{"formula": "La3Ni3Al", "sg": "Cmcm", "xc": "r2SCAN meta-GGA", "elastic constant C11 [GPa]": 85.2, "elastic constant C12 [GPa]": 73.4, "elastic constant C13 [GPa]": 60.3, "elastic constant C22 [GPa]": 71.0, "elastic constant C23 [GPa]": 51.1, "elastic constant C33 [GPa]": 81.4}
{"formula": "AuFe2Y6", "sg": "Immm", "xc": "r2SCAN meta-GGA", "mean atoms-in-molecules (AIM) basin volume for Y [Å³]": 21.5, "mean atoms-in-molecules (AIM) basin volume for Fe [Å³]": 27.9, "mean atoms-in-molecules (AIM) basin volume for Au [Å³]": 42.3}
{"formula": "CrNb2O6", "sg": "P4_2/mnm", "xc": "r²SCAN+U", "density of states effective mass for electrons [m₀]": 4.0, "N_c at 300 K [cm^-3]": 2e+20, "CB1–CB2 separation within the CBM spin channel [eV]": 0.12, "hole effective mass [m₀]": 1.7, "hole density-of-states effective mass [m₀]": 11, "hole effective density of states (Nv) at 300 K [cm^-3]": 9.6e+20}
{"formula": "CuRu4Sc5", "sg": "P4/mmm", "xc": "r2SCAN meta-GGA", "E_form [eV atom⁻¹]": -0.55}
{"formula": "OsBrCl6", "sg": "C2/c", "xc": "r²SCAN+rVV10", "volume [A^3/atom]": 28.1}
{"formula": "InLa6Ru2", "sg": "C2/m", "xc": "r2SCAN meta-GGA", "real part of the dielectric function at 633 nm": -0.41, "imaginary permittivity ε″ at 633 nm": 22}
{"formula": "HfIn2Sc", "sg": "P4/mmm", "xc": "r2SCAN meta-GGA", "imaginary part of the interband dielectric function at 3 eV": 15, "imaginary part of the interband dielectric function at 5 eV": 12}
{"formula": "Ir5Sc6Sn", "sg": "Immm", "xc": "r2SCAN meta-GGA", "color coordinate L*": 72, "CIELAB a*": 10, "CIELAB b*": 15, "C* value in CIELAB color space": 18}
{"formula": "Sc4C2Bi", "sg": "R-3m", "xc": "r2SCAN meta-GGA", "real part of the dielectric function at 633 nm": 4.0, "imaginary permittivity ε″ at 633 nm": 13}
{"formula": "Ga4Gd2Ge2Rh", "sg": "I4/mmm", "xc": "r2SCAN meta-GGA", "net magnetic moment μ [μB per atom]": 0.00}
{"formula": "ScNi4Ga8", "sg": "I4/mmm", "xc": "r2SCAN meta-GGA", "number of 3d electrons per scandium atom in filled states": 2.0, "Sc 3d-band center vs. E_F (occupied states) [eV]": -2.25, "number of 3d electrons per nickel atom in filled states": 8.9, "Ni 3d-band center vs. E_F (occupied states) [eV]": -2.30, "number of 4s electrons per gallium atom in filled states": 1.0, "Ga 4s-band center vs. E_F (occupied states) [eV]": -7.35}
{"formula": "BaSn4(PO4)6", "sg": "R-3", "xc": "HSE06 hybrid DFT", "calculated electronic band gap [eV]": 5.73}
{"formula": "MgCdSn2As4", "sg": "I-4", "xc": "r²SCAN+rVV10", "in-plane (ab) electron effective mass [m₀]": 0.060, "electron effective mass along [001] [m₀]": 0.058}
{"formula": "CdCsTe3Tm", "sg": "Cmcm", "xc": "r²SCAN+rVV10", "shear modulus μ [GPa]": 15.2, "Young's modulus E [GPa]": 37.4, "Poisson's ratio": 0.23, "calculated density [g/cm^3]": 6.08, "bulk modulus (K) [GPa]": 21.4, "universal anisotropic index": 0.87, "experimental value": "density = 6.036 g/cm³ (orthorhombic, X-ray density)"}
{"formula": "AsO24P6Ta3", "sg": "R3", "xc": "r2SCAN meta-GGA", "average net Bader charge per Ta atom [e]": 3.18, "average net Bader charge per As atom [e]": 2.03, "average net Bader charge per P atom [e]": 3.91, "average net Bader charge per O atom [e]": -1.46}
{"formula": "CaCoGa2", "sg": "Cmcm", "xc": "r2SCAN meta-GGA", "ρλ product along the least favorable axis [×10⁻¹⁶ Ω m²]": 37.6}